Calculated properties

formula  symmetry  case  theory  result
InN (indium nitride)  -  neutral indium vacancy defect, supercell of 36 atoms  r2SCAN+rVV10  net spin moment of the cell 3.074 μB; largest spin moment on one atom 0.538 μB
MgPt6Bi  P4/mmm  neutral magnesium interstitial, supercell of 32 atoms  r2SCAN+SOC  density of states within about 0.4 eV of the Fermi level 0.468 states/eV per atom
RbGaPH  P3m1  rubidium-site cesium, site fraction 1/9  PET-OMat-S (machine-learned potential)  substitution energy 0.10 eV
IrNi2Sb6  P-31m  (11-20) surface, 13.3 Å film  DFT (r2SCAN)  mean distance to the nearest neighbour 2.522 Å; distance between the film's outermost nuclei 12.21 Å; shortest distance between two atoms 2.447 Å